{"formula": "VTe₂H", "sg": "R3m", "xc": "r2SCAN+D3(BJ)", "volume [Å^3/atom]": 18.5}
{"formula": "La2S3", "sg": "C2/m", "case": "(010) surface, 12.6 Å film", "xc": "r2SCAN", "VBM depth below vacuum [eV]": 5.20}
{"formula": "InGa₅TeSe₅", "sg": "Cm", "xc": "r2SCAN+rVV10", "mh* (harmonic average over directions) [m₀]": 0.288}
{"formula": "SnSi₅N₈", "sg": "Pm", "case": "V_N⁰ center (site 4 of 8), 28-atom cell", "xc": "LDA", "remark": "doubtful: the moment doesn't fit the electron count, so bands are partly filled on this k-mesh", "net spin magnetisation per cell [μ_B]": 0.716, "largest atomic spin magnetic moment [μ_B]": 0.137}
{"formula": "(100) CaPtGeSi₂ surface", "sg": "I4mm", "case": "12.8 Å film", "xc": "PBEsol", "γ_surf [J m⁻²]": 0.99}
{"formula": "RbTmO₂", "sg": "R3̄m", "xc": "mBEEF", "magnetic moment per atom [μB/atom]": 0.50}
{"formula": "LiCa2NTe", "sg": "P4/mmm", "xc": "LDA", "calculated largest Eg near the Fermi energy [eV]": 0.364, "calculated electronic gap between occupied and empty levels [eV]": 0.364}
{"formula": "Ba2CaTeO6", "sg": "Fm-3m", "case": "(110) surface, 11.8 Å film", "xc": "HISS+SOC", "electron affinity (EA) [eV]": 2.43}
{"formula": "In₂GaAlS₆", "sg": "C2/c", "xc": "PET-OMAD-S (machine-learned potential)", "compression modulus [GPa]": 31}
{"formula": "GaAl4N2P3", "sg": "I-4m2", "case": "(100) surface, 5.4 Å film", "xc": "mBEEF", "remark": "doubtful: it includes the strain energy of another functional's geometry", "γ_surf [J m⁻²]": 1.04}
{"formula": "Ag₁₀AlCd", "sg": "C2/m", "xc": "r2SCAN", "Al–neighbour distance averaged over the 12 closest atoms [Å]": 2.871, "Cd–neighbour distance averaged over the 12 closest atoms [Å]": 2.934}
{"formula": "(100) Li₂PbGeSe₄ surface", "sg": "I4̄2m", "case": "6.8 Å film", "xc": "WC", "calculated band gap [eV]": 1.74}